DFT results

Se3 Te3 V1 Zr2 in P3m1, trigonal by rVV10 → stiffness matrix element C13 15.76 GPa, stiffness matrix element C33 41.76 GPa, stiffness matrix element C44 13.51 GPa, maximum spin magnetic moment on a single atom 1.396 Bohr magnetons, Poisson's ratio (Hill) 0.264
Ni1 V1 in P4/mmm, tetragonal by SOGGA11 → stiffness matrix element C13 118.8 GPa, stiffness matrix element C33 274.8 GPa, stiffness matrix element C44 112.0 GPa, Poisson's ratio (Hill) 0.315, longitudinal sound velocity v_l (polycrystalline) 6.078 km/s, v_t (polycrystal) 3.158 km/s
Ru3Ni in P-6m2 by DFT (PBEsol) → stiffness matrix element C13 171.7 GPa, stiffness matrix element C33 563.1 GPa, stiffness matrix element C44 129.6 GPa, ħω_p (directional average) 6.522 eV, Drude ħω_p (ab-plane component) 6.974 eV, unscreened plasma frequency along c 5.506 eV
AgCuAl2Se4 in I-4 by vdW-DF2 → stiffness matrix element C13 39.92 GPa, stiffness matrix element C33 63.79 GPa, stiffness matrix element C44 27.37 GPa, Poisson's ratio (Hill) 0.315, longitudinal sound velocity v_l (polycrystalline) 4.134 km/s, v_t (polycrystal) 2.147 km/s
Ca1 Cd1 O2 in R-3m, rhombohedral by DFT (PBEsol) → stiffness matrix element C13 85.20 GPa, stiffness matrix element C33 197.3 GPa, stiffness matrix element C44 49.80 GPa, Poisson's ratio (Hill) 0.309, longitudinal sound velocity v_l (polycrystalline) 5.914 km/s, v_t (polycrystal) 3.111 km/s
In1 S2 Y1 in P63/mmc, hexagonal by DFT (PBEsol) → stiffness matrix element C13 29.76 GPa, stiffness matrix element C33 97.33 GPa, stiffness matrix element C44 24.77 GPa, Poisson's ratio (Hill) 0.266, longitudinal sound velocity v_l (polycrystalline) 4.276 km/s, v_t (polycrystal) 2.415 km/s
S1 Ti2 Y1 in R3m, rhombohedral by DFT (PBEsol) → stiffness matrix element C13 53.55 GPa, stiffness matrix element C33 131.7 GPa, stiffness matrix element C44 30.10 GPa, Poisson's ratio (Hill) 0.331, longitudinal sound velocity v_l (polycrystalline) 5.121 km/s, v_t (polycrystal) 2.576 km/s
In2SnF4 in I4/mmm by r2SCAN+rVV10 → stiffness matrix element C13 22.21 GPa, stiffness matrix element C33 44.05 GPa, stiffness matrix element C44 21.18 GPa, Poisson's ratio (Hill) 0.286